{"formula": "amorphous SiO2 surface bearing 4.1 OH per square nanometre", "case": "etch step (*O)2SiF2 + HF(g) + HF(g) → (*O)SiF3 + *OH + HF(g) (HF breaking the Si-O back bond, with a second HF as the proton's relay; once the site has reacted with 1 HF), at a site where one Si atom starts bonded to F at 1.57, F at 1.58, O at 1.59, O at 1.61 Å, 1.45 nm² cell", "xc": "r2SCAN+rVV10", "remark": "this method missed its lab check on barriers; one patch of a glass that a learned potential made; one site of one small amorphous model; the surface is metastable, as it has a lower form", "activation energy from the adsorbed state [eV]": 1.18, "transition-state energy vs. reactants at infinite separation [eV]": -0.12, "reverse barrier from the adsorbed products [eV]": 1.15}
{"formula": "H-terminated Si(100)-(2×1) (one H per dimer atom)", "case": "etch step (*Si)2(*SiH)CF + HF(g) → (*Si)2CHF + *SiHF (HF breaking the C-Si dimer bond; C in place of the reacting Si atom), 1.18 nm² cell", "xc": "RPBE//r2SCAN+rVV10", "remark": "r2SCAN+rVV10 missed its lab check on barriers", "activation energy from the adsorbed state [eV]": 1.64, "relative TS energy (separated reactants = 0) [eV]": 1.59, "E_a (reverse) [eV]": 3.28}